DFT results

| formula | space group | case | functional | result |
|---|---|---|---|---|
| ordered Sn₀.₅Ge₀.₅O₂ | No. 14 | (010) facet, 7.0 Å film | HSE03 | calculated band gap 3.05 eV |
| Hf₄C₃N | No. 166 | (112̄0) facet, 6.6 Å film | r2SCAN | density of states within about 0.2 eV of the Fermi level 0.309 states/eV per atom |
| MnP-type platinum monosilicide | - | - | optB88-vdW | density of states within about 0.2 eV of the Fermi level 0.234 states/eV per atom |
| Nb₂TaC₃ | No. 164 | - | PBE | formation energy -0.65 eV/atom |
| NiPdGe₂ | No. 31 | (100) facet, 7.0 Å film | r2SCAN+rVV10 | density of states within about 0.2 eV of the Fermi level 0.452 states/eV per atom |
| BiInAsSb | R3m | - | PET-OMat-S (machine-learned potential) | formation energy 0.10 eV/atom |
| PtCoTi₂Si₂ | No. 11 | (010) facet, 3.7 Å film | MACE-MPA-0 (machine-learned potential) | surface energy 2.19 J/m2 |
| TiAgTlCsF₆ | No. 216 | - | LDA | magnetic moment 0.08 μB/atom |
| Fe2PtPd | I4/mmm | - | PBEsol | lattice constant a 3.790 Å; lattice constant c 7.399 Å; density 12.91 g/cm³; mean distance to the nearest neighbour 2.648 Å; shortest distance between two atoms 2.648 Å |
| ordered W₀.₇₅Mo₀.₂₅S₂ | No. 25 | Br substituting for S (site 1 of 4), 1 in 16 | PBE+D3(BJ) | lattice constant a 3.155 Å; lattice constant b 12.21 Å; lattice constant c 5.464 Å; mean distance from the doped site to its 3 nearest neighbours 2.635 Å; change in volume per atom 0.909 % |
| Cd2SSe | P-4m2 | neutral Se vacancy, 32-atom cell, from the pure elements | PET-OMat-S+D3(BJ) (machine-learned potential) | formation energy 2.71 eV |
| ordered Sn₀.₂₅Ge₀.₇₅ | No. 160 | (112̄0) facet, 6.4 Å film, hydrogen-capped | r2SCAN+rVV10 | ionization potential 4.82 eV |
| GeSi2N4 | Pm | C substituting for N (site 4 of 8), 6.25% C | PW91 | net spin moment of the cell 1 μB; largest spin moment on one atom 0.230 μB |
| WGeSi | No. 107 | - | PBE | density of states within about 0.4 eV of the Fermi level 0.195 states/eV per atom |
| Ga₂InP₂As | No. 8 | - | PBEsol | volume 22.6 Å³/atom |
| indium(III) phosphide (InP) | - | film, in (110) orientation,, about 10 Å thick | PBE | work function 4.62 eV |